| formula | space group | system | theory | remark | result |
|---|---|---|---|---|---|
| α-alumina | - | P atom occupying an Al lattice site (P_Al), M_tot = 0 μ_B at q = +2, M_tot = 1 μ_B at q = +1 | HISS | one charge is never the lowest (negative U); such values missed their lab check | E(q = +2, Req of q = +1) − E(q = +2, Req of q = +2) 3.14 eV; electron–phonon coupling strength (Huang–Rhys factor) in charge state +2, from the geometry of charge state +1 49; effective harmonic phonon energy of the q = +2 potential energy curve in the +2/+1 configuration coordinate diagram 61 meV; effective harmonic phonon energy of the q = +1 potential energy curve in the +2/+1 configuration coordinate diagram 44 meV; PL FWHM (0 K, hole capture, initial charge +1) 0.79 eV |
| single Sc atom on freestanding pristine hexagonal bilayer SiO2 | - | - | r²SCAN+rVV10 | not checked against measurements; assumes that the spin changes freely | through-plane migration barrier across the sheet from the landing site 1.14 eV |
| cyclo[C(C)CHCHC(CC)CHCH]* + O* → cyclo[C(C)CCHC(CC)CHCH]* + OH* on Ru(0001) | - | - | RPBE//rev-vdW-DF2 | the barrier may be too low, as DFT didn't follow the whole path | activation energy Ea (reference: reactants adsorbed separately) 1.98 eV |
| Rh | Fm-3m | solute Ni on the (111) surface, unreconstructed, with the B step (close-packed, with a triangular microfacet), on the vicinal (332) surface with terraces 12.3 Å wide, one Ni per 8.0 Å of step, with Ni in place of a top-layer Rh atom in the terrace's middle | LDA on rescaled PBEsol geometries | - | local magnetic moment on Ni 0.0 μ_B |
| gas-phase reaction BiH2(nPr) → BiH3 + propene | - | - | PBE0-D3(BJ) | not checked against measurements | enthalpy change of the reaction at 298 K 99.0 kJ mol⁻¹; entropy of reaction at 298 K and 1 bar 151 J/(mol K) |
| amorphous InGaZnO_x (In/Ga/Zn molar ratio 4/2/3) | - | Zn atom (bonded to 4 O; 2.52 Å from the defect) at interstitial H (charge +1; as a hydroxyl; nearest metals Zn at 2.5 Å, In at 2.6 Å, In at 2.9 Å, In at 3.1 Å and Ga at 3.2 Å) | DFT (r2SCAN) | such values missed their lab check; a learned potential made the glass | ⁶⁷Zn NQCC (C_Q) -20.0 MHz; EFG tensor asymmetry 0.81 |
| gaseous Ru(chd)(CO)2⁻ | - | doublet, anion of: dicarbonyl(1,3-cyclohexadiene)ruthenium | ωB97X-D3(BJ) | - | min. Ru-C distance (centre to ligand) 1.859 Å; largest Ru–C separation between centre and ligand 2.201 Å; C–Ru–C angle 97 degrees; smallest C-Ru-chd angle 126 degrees; largest C-Ru-chd angle 128 degrees |
| low-density non-crystalline InGaZnO4 (mass density 5.24 g/cm³) | - | O atom (bonded to 1 In, 1 Ga and 1 Zn; 3.26 Å from the defect) at interstitial H (charge +1; as a hydroxyl; nearest metals Zn at 2.6 Å, Zn at 2.6 Å, In at 2.8 Å, In at 2.9 Å and Ga at 3.2 Å) | DFT (r2SCAN) | such values missed their lab check; a learned potential made the glass | ¹⁷O QCC (C_Q) -5.32 MHz; EFG tensor asymmetry 0.75 |
| pair of neutral Fe and Rh atoms in vacuum | - | lowest-energy spin-unrestricted solution found | scalar-relativistic MP2 | less sure, as one determinant describes the pair poorly; unlike r2SCAN's | excess of α over β electrons at an interatomic distance of 1.5 Å 1 |
| free-standing h-BN monolayer with an H adatom | - | - | dielectric-dependent range-separated hybrid r²SCAN | - | maximum stable charge state 1 e; q_min (stable charge states) -1 e |
| the gas-phase ion-pair formation e⁻ + IrCp(PH3) → Ir(PH3)⁺ + Cp⁻ + e⁻ | - | - | ωB97M-V//ωB97X-D3(BJ) | not checked against measurements | minimum energy thermochemically required for the reaction at 0 K 8.72 eV |
| (Sc, V) co-doped monoclinic ZrO2 (P21/c) with 3.12% Sc and 3.12% V on the cation sites | - | stress-free, Zr30ScVO64 SQS supercell, one configuration | DFT (LDA) | not checked against measurements | average ion-clamped dielectric constant ε∞ 5.46 |
| amorphous SiO2 after drying, with 1.4 free OH/nm² and exposed, strained Si centers | - | surface Si atom (bonded to 3 O, and to Cl of the adsorbate; 1.5 Å below the adsorbate-free surface's top heavy atom) beside reacted ZrCl4 (split into Cl3Zr (on O) and Cl (on Si)), surface concentration Γ = 0.69 nm⁻² | HSE06 ΔSCF on r²SCAN+rVV10 geometries | its lab check passed, but had no case like this; one small patch, and a learned potential made the glass; the surface is metastable, as it has a lower form; other products may be lower | silicon 2p3/2 ionisation energy referred to the adsorbate-free surface's vacuum level after calibration against a single measured line 109.23 eV; Si 2p3/2 binding energy shift relative to the substrate peak 0.38 eV |
| gaseous IrHF3 | - | name: trifluorohydridoiridium | PBE0-D3(BJ)//ωB97X-D3(BJ) | - | relative electronic energy of the quartet state (doublet = 0) 0.15 eV |
| zinc-blende silicon carbide | - | Sr atom occupying a C lattice site (Sr_C), charge state +4, free-carrier scattering neglected, defect concentration 1 × 10²⁰ cm⁻³, T = 300 K, RTA | r²SCAN + T-matrix and Boltzmann transport | this method missed its lab check on dopants that give free carriers; the defect's scattering is probably a little low; rough, as an atom is too loosely held to be harmonic | phonon frequency f_50 at 50% of the accumulated κph 4.2 THz; mean free path below which phonons carry 50% of the heat 370 nm |
| bare Mo(110) versus bare amorphous Al2O3 | - | initial uptake of MoCl5 after the inhibitor aniline (100 Pa; a full layer wherever it stays), precursor pressure of 10 Pa | transition-state theory on optB88-vdW//r²SCAN+rVV10 (no better than guessing on published processes) | r2SCAN+rVV10 missed its lab check on sticking probabilities; first steps on ideal surfaces, not a film's selectivity; one patch of a glass that a learned potential made; the limits are for a further step that takes 1 s or no time; this approach missed its lab check on selectivity; uptake on bare Al2O3 may be too high | lower limit of log10 of the uptake rate on Mo(110) over that on bare Al2O3 (400 °C) -1.4; upper limit of log10 of the uptake rate on Mo(110) over that on bare Al2O3 (400 °C) 0.0 |
| Ta2Be | I4/mcm | r2SCAN structure | LAK + Boltzmann transport with a constant mean free path | not checked against measurements | Δρ⊥/ρ0 (orbital, averaged over three axes, Bλ = 100 T·nm) 2.5 %; Δρ⊥/ρ0 (orbital, averaged over three axes, Bλ = 1000 T·nm) 62 %; three-axis-averaged longitudinal orbital magnetoresistance at Bλ = 100 T·nm 1.1 %; three-axis-averaged longitudinal orbital magnetoresistance at Bλ = 1000 T·nm 17 % |
| O diffusion into the Si-terminated NbSi2(10-12) surface | - | most weakly bound O adatom at a coverage of 4.9 atoms/nm² (5 per cell), the rest remaining adsorbed, from its most stable surface site to its most stable subsurface site within 2.15 Å of the surface | rev-vdW-DF2 + harmonic transition-state theory | not checked against measurements; a lower route may have been missed; the saddle leads to a state with another adatom moved | log10 k (k in s⁻¹) at 200 °C -7.1; log10 k (k in s⁻¹) at 300 °C -3.5; log10 k (k in s⁻¹) at 400 °C -1.1 |
| dissociation of gaseous HBr into Br and H atoms | - | - | CCSD(T)//ωB97X-D3(BJ) | not checked against measurements | BDE at 0 K 3.67 eV |
| pristine Ru(0001) compared to a-HfO2 with a surface OH density of 6.7 per nm² | - | initial uptake of HfCl4 after the inhibitor pentanenitrile (100 Pa; a layer with a one-molecule gap in each cell wherever it stays), precursor pressure of 10 Pa | transition-state theory on rev-vdW-DF2//r²SCAN+rVV10 (no better than guessing on published processes) | this method missed its lab check on sticking probabilities; first steps on ideal surfaces, not a film's selectivity; one patch of a glass that a learned potential made; this approach missed its lab check on selectivity; uptake on HfO2 may be too high; uptake on Ru(0001) may be too high | log10 of the uptake rate ratio of Ru(0001) to HfO2 at 150 °C 0.0; log10 of the uptake rate ratio of Ru(0001) to HfO2 at 250 °C 0.0; log10 of the uptake rate ratio of Ru(0001) to HfO2 at 350 °C 0.0 |
| the gas-phase dissociation GeMe2(iPr)⁺ → GeMe(iPr)⁺ + CH3 | - | - | ωB97M-V//ωB97X-D3(BJ) | not checked against measurements | E_diss at 0 K 3.46 eV |
| one He atom on free-standing pristine monolayer 1H-WSe2 | - | in its well within the opening | HSE06-D3(BJ) on r²SCAN+rVV10 geometries | - | size of the largest atomic moment that opposes the main one (in its PAW sphere) 0.68 μB; size of the largest atomic moment (in its PAW sphere) 0.68 μB; calculated E_LUMO − E_HOMO at Γ (81 sheet atoms per periodic cell) 1.49 eV |
| ordered Hf0.5Zr0.5O2 | No. 7 | Fe atom occupying a Hf lattice site (Fe_Hf), ordered alloy, lowest-energy configuration for each charge state | DFT (r2SCAN) | the supercell may bias an open shell's anisotropy; not checked against measurements | strain derivative of the defect formation energy, dE_f/dε, for biaxial tension in the (001) plane, q = -2, EF at the VBM -30 meV/%; strain derivative of the defect formation energy under uniaxial tension along [100], charge state -2, Fermi level at the VBM 32 meV/% |
| dissociation step Al(N(CH3)2)2F(ad) → Al(N(CH3)2)2(ad) + F(ad) on the Al-terminated γ-TiAl(110) slab | - | - | rev-vdW-DF2 | this method missed its lab check | barrier height from the adsorbed reactant to the transition state 0.64 eV; TS energy vs. gas-phase reactant -2.27 eV |
| carbon | No. 227 | pulled along [100] under a steady isostatic pressure of 8 GPa, otherwise free to deform, stress and strain zeroed after pressurization | RPBE | not checked against measurements | ideal strength in tension (first peak of the true stress vs. strain curve) 213.0 GPa; critical engineering strain εc at peak tensile stress 37.5 % |
| bare Mo(110) surface | - | surface Mo atom (bonded to 10 Mo, and to C of the adsorbate; level with the adsorbate-free surface's top heavy atom; one of 2 alike) beside the adsorbed product of the step GaMe3 → GaMe2* + Me*, surface concentration Γ = 0.89 nm⁻² | PBEsol ΔSCF on r²SCAN+rVV10 geometries | its lab check passed, but had no case like this; the product may have lower forms | EB(Mo 3d5/2) (EF = 0, calibrated to one experimental line) 227.74 eV; Mo 3d5/2 binding energy shift relative to the substrate peak -0.16 eV |
| GaN:Ca (layered hexagonal, planarity enforced, Ca = 6.25% of cations, compensating V_N = 2.08% of N sites) | - | stress-free, Ga45Ca3N47 SQS supercell, one configuration | HSE06 on r²SCAN+rVV10 geometries | not checked against measurements | valence-band maximum relative to that of the wurtzite phase, aligned at the anions 0.44 eV; shift of the conduction band minimum from its wurtzite-phase value, referenced to the anions 0.06 eV |
| aqueous reaction Si(NH2)3-NHSiH3 + HF + HCl (Si–N cleavage, silicon nitride cluster model) | - | extra explicit H2O: 3, etchant: 1 mol/L, preassociated, mechanism: associative | ωB97M-V/C-PCM//B3LYP-D4 | this method missed its lab check; probably overstates the barrier, as another protonated group would leave first; ωB97M-V's Si-N barriers are far below those from measured etch rates | ΔG‡ at 25 °C (maximum rise in G from the reactants or any prior minimum) 56.5 kJ mol⁻¹; log₁₀(k_TST/s⁻¹) per bond (25 °C, [preassociated etchant] = 1 M) 2.9 |
| [AlF(OH)(H2O)4]⁺ dissolved in water | - | singlet octahedral complex | ωB97M-V/SMD//B3LYP-D4 with no outer waters | - | IAO partial charge of Al 1.53 e; IAO charge on the F ligand -0.70 e; IAO charge on the hydroxide ligand -0.63 e; ⟨q_IAO⟩ of the H₂O ligands 0.20 e; maximum hydrogen IAO charge 0.446 e |
| the gas-phase dissociative ionization e⁻ + Rh(allyl)(CO) → Rh(CO)⁺ + allyl + 2 e⁻ | - | - | r²SCAN-D4//ωB97X-D3(BJ) | not checked against measurements | minimum energy thermochemically required for the reaction at 0 K 10.86 eV |
| gas-phase reaction Sr(nacnac)2 → Sr(nacnac) + nacnac | - | nacnac: N,N'-dimethyl-2,4-pentanediiminato | PBE0-D3(BJ) | - | initial-state Sr-N bond length for the ligand that is lost 2.478 Å; overall Wiberg-Mayer bond order between the leaving ligand and the rest of the complex 0.31; Bader charge of the leaving ligand in the reactant -0.81 e; vertical bond dissociation energy, electronic energy only 426 kJ mol⁻¹ |
| pair of neutral Cu and Zr atoms in vacuum | - | lowest-lying state found, measured from the free-atom dissociation limit | scalar-relativistic CCSD(T) | not checked against measurements; less sure, as one determinant describes the pair poorly | interaction energy at a separation of 1.6 Å 6.603 eV; interaction energy at a separation of 1.8 Å 2.024 eV; interaction energy at a separation of 2 Å -0.159 eV |